Computed values

Ag1 Ga2 Na1 Se4 (space group I$\bar{4}$, No. 82) by DFT (LDA) → volume per atom 24.7 Å³/atom
(010)-oriented Co1 P1 Ti1 surface (space group Pnma, No. 62), slab thickness = 3.5 Å by HSEsol → electronic density of states near the Fermi level (within about 0.2 eV) 0.618 states/eV per atom
(11$\bar{2}$0)-oriented As1 Ga2 In1 N2 surface (space group P3m1, No. 156), slab thickness = 5.3 Å by DFT-HSE06 → calculated minimum vertical band gap 1.607 eV
Cu1 In4 Y5 (space group P4/mmm, No. 123) by DFT-PBEsol → B$_{0}$ 66 GPa
(100)-oriented Ag2 Al1 Ga1 Y1 surface (space group P4/nmm, No. 129), slab thickness = 4.1 Å by DFT-r2SCAN → electronic density of states near the Fermi level (within about 0.2 eV) 0.758 states/eV per atom
(10$\bar{1}$0)-oriented V2 W1 surface (space group P$\bar{3}$m1, No. 164), slab thickness = 3.7 Å by v2-sregTM → workfunction 4.36 eV
In2 Se4 Te4 Zn5 (space group C2, No. 5) by DFT-r2SCAN → average electron effective mass 0.13 m0
Ta3Al (space group Cmcm) by DFT-HSE06 (remark: doubtful: it includes the strain energy of another functional's geometry) → formation energy -0.23 eV per atom [experimental value: Ta3Al (phase not stated): formation enthalpy = -37.2 kJ/mol (298 K, Knudsen effusion mass spectrometry)]
C2 Ca1 F6 O6 S2 (space group R$\bar{3}$, No. 148), two-dimensional crystal, 1-layer-thick film by HSEsol → ionization potential 9.35 eV
Sr5Al6 (space group P-6m2), Ba substituting for Sr (14-fold site), 1 in 20 by OFR2 (remark: doubtful: it includes the strain energy of another functional's geometry) → energy of substitution 0.05 eV
YInO3 (space group Pnma), (001) surface, 5.5 Å film by DFT-HSE06 → nearest-neighbor distance averaged over all atoms 2.106 angstrom, film thickness t from the outermost nuclear positions 4.210 angstrom, shortest interatomic distance 2.050 angstrom
MgCd2ZnO4 (space group Cmmm) by DFT-PBEsol → B$_{0}$ 134 GPa
(11$\bar{2}$0)-oriented Al1 Fe1 Mn1 Mo1 V1 surface (space group R3m, No. 160), slab thickness = 8.1 Å by DFT-PBEsol → workfunction 4.84 eV
K4Zr5O12 (space group P-3m1), Ba substituting for K (site 2 of 2), 1 in 8 by WC (remark: doubtful: it includes the strain energy of another functional's geometry) → energy of substitution -0.67 eV
(010)-oriented Au1 Co1 Na2 O4 surface (space group Amm2, No. 38), slab thickness = 7.2 Å by DFT-HSE06 (remark: not the ground state) → largest atomic spin magnetic moment 1.746 Bohr magnetons
(110)-oriented Cu1 Mg3 Sc4 surface (space group P4/mmm, No. 123), slab thickness = 11.5 Å by r2SCAN+D3(BJ) → electronic density of states near the Fermi level (within about 0.2 eV) 1.161 states/eV per atom
(110)-oriented Ag1 Cu1 La1 Y1 surface (space group F$\bar{4}$3m, No. 216), slab thickness = 5.1 Å by r2SCAN+SOC → calculated E$_{gap}$ 0.00 eV
ordered Mg$_{0.5}$Zn$_{0.5}$S (space group P$\bar{4}$m2, No. 115), neutral V$_{Zn}$, biaxial ε$_{∥}$ = +1.5% on (001), 32 atoms/cell by DFT-PBEsol → mean outward relaxation of the nearest neighbours around the defect 0.056 angstrom, largest displacement magnitude among host-lattice atoms 0.103 angstrom
Rh4As4Te3Se (space group R3) by AM05 (remark: doubtful: it includes the strain energy of another functional's geometry) → formation energy -0.50 eV per atom
B1 Rh3 Zr1 (space group Pm$\bar{3}$m, No. 221), Cu$_{Rh}$, substitution level 1/24 by DFT-r2SCAN → energy of substitution 2.18 eV
(11$\bar{2}$0)-oriented Cl1 H1 Li2 surface (space group R$\bar{3}$m, No. 166), slab thickness = 5.0 Å by DFT-PBEsol → ionization potential 5.00 eV
(001)-oriented S1 Sn1 surface (space group P4/nmm, No. 129), slab thickness = 23.0 Å by HISS+SOC → electron affinity (EA) 3.43 eV [experimental value: S1 Sn1 (Pnma): electron affinity = 3.65 eV (single crystal, 300 K, XPS and IPES)]
Cu1 Ni2 Sb1, (110)-oriented slab, thickness ~10 Å, Ag replacing the outermost Cu atoms by DFT-r2SCAN → workfunction 4.52 eV
Al1 Pd5 Sc2 (space group Pbam, No. 55) by DFT (LDA) → electronic density of states near the Fermi level (within about 0.4 eV) 0.544 states/eV per atom